Simulation summary

## β-Si3N4(10-10) surface with 4.5 NH2 groups and 4.5 NH groups per nm², etch step (*N)2SiF2 + HF(g) + HF(g) → (*N)SiF3 + *NH + HF(g) (HF breaking the Si-N back bond, with a second HF as the proton's relay; once the site has reacted with 1 HF), 1.32 nm² supercell
RPBE//r2SCAN+rVV10 results
remark: r2SCAN+rVV10 missed its lab check on barriers; a higher saddle may lie on the way
relative TS energy (separated reactants = 0): 0.93 eV
reverse barrier from the adsorbed products: 1.83 eV